First-principles data

[r2SCAN] monoclinic PtAuSb [C2/m, monoclinic]: states at the Fermi level per eV per atom of its element (Pt 5d) = 0.23, states at the Fermi level per eV per atom of its element (Au 5d) = 0.089, states at the Fermi level per eV per atom of its element (Sb 5s) = 0.054, states at the Fermi level per eV per atom of its element (Sb 5p) = 0.34
[r2SCAN] hexagonal Sc3Pd2CuIn3 [P-62m, hexagonal]: states at the Fermi level per eV per atom of its element (Sc 3d) = 0.78, states at the Fermi level per eV per atom of its element (Pd 4d) = 0.11, states at the Fermi level per eV per atom of its element (Cu 3d) = 0.052, states at the Fermi level per eV per atom of its element (In 5s) = 0.024, states at the Fermi level per eV per atom of its element (In 5p) = 0.34
[r2SCAN] orthorhombic V12AuSi3 [Pmmm, orthorhombic]: states at the Fermi level per eV per atom of its element (V 3d) = 1.30, states at the Fermi level per eV per atom of its element (Au 5d) = 0.21, states at the Fermi level per eV per atom of its element (Si 3p) = 0.20
[r2SCAN] rhombohedral Mn3FeSi4 [R3, rhombohedral]: states at the Fermi level per eV per atom of its element (Mn 3d) = 0.49, states at the Fermi level per eV per atom of its element (Fe 3d) = 0.53, states at the Fermi level per eV per atom of its element (Si 3p) = 0.054
[r2SCAN] ZrTi2C3 [P-3m1]: states at the Fermi level per eV per atom of its element (Zr 4d) = 0.091, states at the Fermi level per eV per atom of its element (Ti 3d) = 0.12, states at the Fermi level per eV per atom of its element (C 2p) = 0.15
[r2SCAN] orthorhombic Ti7Rh [Immm, orthorhombic]: states at the Fermi level per eV per atom of its element (Ti 3d) = 1.02, states at the Fermi level per eV per atom of its element (Rh 4d) = 0.34
[r2SCAN+rVV10] orthorhombic CrSnTe4 [Imma, orthorhombic]: states at the Fermi level per eV per atom of its element (Cr 3d) = 0.17, states at the Fermi level per eV per atom of its element (Sn 5s) = 0.060, states at the Fermi level per eV per atom of its element (Sn 5p) = 0.064, states at the Fermi level per eV per atom of its element (Te 5s) = 0.008, states at the Fermi level per eV per atom of its element (Te 5p) = 0.54
[r2SCAN] SrAlSn3 [I4mm]: states at the Fermi level per eV per atom of its element (Sr 4d) = 0.20, states at the Fermi level per eV per atom of its element (Al 3p) = 0.16, states at the Fermi level per eV per atom of its element (Sn 5s) = 0.059, states at the Fermi level per eV per atom of its element (Sn 5p) = 0.31